Computed values

BEEF-vdW run on Na₂TiTeO₆ [No. 148], neutral Te-on-Ti antisite defect (Te_Ti), 40-atom simulation cell, with respect to the elemental phases finished: ΔEf = 7.29 eV
MACE-MPA-0 (machine-learned potential) run on BaMgAsH [No. 129], neutral As monovacancy (V_As), 32-atom simulation cell, with respect to the elemental phases finished: ΔEf = 3.25 eV
DFT-r2SCAN run on Cd₄Hg₃ZnS₈ [No. 6], neutral Hg-on-Cd antisite defect (Hg_Cd) (site 3 of 4), 32-atom simulation cell, with respect to the elemental phases finished: ΔEf = 1.20 eV
DFT-PBEsol run on SnGe₂N₄ [No. 227], neutral Ge monovacancy (V_Ge), 28-atom simulation cell, with respect to the elemental phases finished: ΔEf = 8.15 eV
PET-OMat-S (machine-learned potential) run on Ti₃TaRu₂ [No. 123], neutral Ta-on-Ru antisite defect (Ta_Ru), 24-atom simulation cell, with respect to the elemental phases finished: ΔEf = 2.20 eV
MACE-MPA-0 (machine-learned potential) run on Zr5Pb3P [P63/mcm], neutral Zr vacancy (8-fold site), 36-atom cell, from the pure elements finished: ΔEf = 1.44 eV
DFT-r2SCAN run on In2Ga6N7Sb [Pm], neutral Li interstitial, 32-atom cell, from the pure elements finished: ΔEf = -0.47 eV
SOGGA run on YNi₄Al [No. 65], neutral Y monovacancy (V_Y), 36-atom simulation cell, with respect to the elemental phases (remark: doubtful: it includes the strain energy of another functional's geometry) finished: ΔEf = 5.09 eV
optB88-vdW run on Sr₃Sn₄Sb [No. 140], neutral Sr monovacancy (V_Sr) (11-fold site), 32-atom simulation cell, with respect to the elemental phases (remark: doubtful: it includes the strain energy of another functional's geometry) finished: ΔEf = 3.07 eV
DFT-PBEsol run on Nb₄AsP₃ [No. 6], neutral P monovacancy (V_P) (site 1 of 6), 32-atom simulation cell, with respect to the elemental phases finished: ΔEf = 4.45 eV
SCAN+rVV10 run on Y₃Sc₄N₇ [No. 166], neutral Sc-on-Y antisite defect (Sc_Y) (site 2 of 2), 42-atom simulation cell, with respect to the elemental phases (remark: doubtful: it includes the strain energy of another functional's geometry) finished: ΔEf = -0.35 eV
DFT (LDA) run on YSc₄In₃N₈ [No. 6], neutral Y-on-In antisite defect (Y_In) (site 2 of 3), 32-atom simulation cell, with respect to the elemental phases (remark: doubtful: it includes the strain energy of another functional's geometry) finished: ΔEf = -4.31 eV
PET-OMat-S (machine-learned potential) run on Y₂Rh₅P₂ [No. 123], neutral Rh monovacancy (V_Rh) (14-fold site), 36-atom simulation cell, with respect to the elemental phases finished: ΔEf = 1.21 eV
DFT-r2SCAN run on W₂Mo₁₃ [No. 2], neutral W monovacancy (V_W), 30-atom supercell, Mo-rich conditions finished: ΔEf = 3.21 eV
r²SCAN+SOC run on Sn₃GeSi₁₀ [No. 8], neutral Si monovacancy (V_Si) (site 6 of 10), 42-atom simulation cell, with respect to the elemental phases (remark: doubtful: it includes the strain energy of another functional's geometry) finished: ΔEf = 2.28 eV
DFT-r2SCAN run on Sc₇AlN₈ [No. 47], neutral N monovacancy (V_N) (site 3 of 4), 32-atom simulation cell, with respect to the elemental phases finished: ΔEf = 4.19 eV
PET-MAD-S 1.6 (machine-learned potential) run on Pd₅CuSe₈ [No. 119], neutral Se monovacancy (V_Se) (next to 1 Cu and 3 Pd), 28-atom simulation cell, with respect to the elemental phases finished: ΔEf = 1.13 eV
PET-OMat-S (machine-learned potential) run on ScZnIn2 [Cmcm], neutral H interstitial, 32-atom cell, from the pure elements finished: ΔEf = 0.44 eV
DFT-r2SCAN run on Mo₂P₃ [No. 187], neutral P monovacancy (V_P) (4-fold site), 35-atom supercell, P-rich conditions finished: ΔEf = 3.25 eV
DFT-HSE06 run on Mg₃Y₄Ir [No. 123], neutral Ir monovacancy (V_Ir), 32-atom simulation cell, with respect to the elemental phases (remark: doubtful: it includes the strain energy of another functional's geometry) finished: ΔEf = 2.14 eV
r²SCAN+rVV10 run on Tl₅Te₂Br [No. 140], neutral Br monovacancy (V_Br), 32-atom simulation cell, with respect to the elemental phases finished: ΔEf = 3.07 eV
DFT-r2SCAN run on Sr3La3Si4 [C2], neutral Sr-on-La antisite (site 1 of 2), 30-atom cell, from the pure elements finished: ΔEf = 0.78 eV
PET-OMat-S (machine-learned potential) run on CaMnIn₅ [No. 123], neutral In monovacancy (V_In) (12-fold site), 28-atom simulation cell, with respect to the elemental phases finished: ΔEf = 0.90 eV
SG4 run on Ta₆CoSn₂ [No. 157], neutral Ta-on-Sn antisite defect (Ta_Sn), 27-atom simulation cell, with respect to the elemental phases (remark: doubtful: it includes the strain energy of another functional's geometry) finished: ΔEf = 1.49 eV
DFT-HSE06 run on Ga₆P₂AsSb₃ [No. 156], neutral Sb-on-P antisite defect (Sb_P) (site 1 of 2), 36-atom simulation cell, with respect to the elemental phases (remark: doubtful: it includes the strain energy of another functional's geometry) finished: ΔEf = 0.21 eV
r²SCAN+D3(BJ)-ATM run on CdZnSSe [No. 25], neutral Zn monovacancy (V_Zn) (site 3 of 3), 24-atom simulation cell, with respect to the elemental phases finished: ΔEf = 4.15 eV
r²SCAN+D3(BJ) run on HgZn₂SSe₂ [No. 8], neutral S monovacancy (V_S), 36-atom simulation cell, with respect to the elemental phases finished: ΔEf = 2.52 eV
PET-OMat-S (machine-learned potential) run on TiRuCoGe [No. 216], neutral Ge-on-Co antisite defect (Ge_Co), 32-atom simulation cell, with respect to the elemental phases finished: ΔEf = 2.30 eV
r²SCAN+rVV10 run on W₂SSeTe₂ [No. 156], neutral S monovacancy (V_S), 24-atom simulation cell, with respect to the elemental phases finished: ΔEf = 4.19 eV
DFT-r2SCAN run on La₃Pd₂CuIn₃ [No. 157], neutral In monovacancy (V_In), 27-atom simulation cell, with respect to the elemental phases finished: ΔEf = 1.89 eV
r²SCAN+SOC run on Mo₁₀Si₅P [No. 5], neutral Si monovacancy (V_Si) (next to 8 Mo and 2 P), 32-atom simulation cell, with respect to the elemental phases finished: ΔEf = 1.32 eV
TM run on TiTaAl4 [I-4m2], neutral Ta vacancy, 24-atom cell, from the pure elements (remark: doubtful: it includes the strain energy of another functional's geometry) finished: ΔEf = 1.29 eV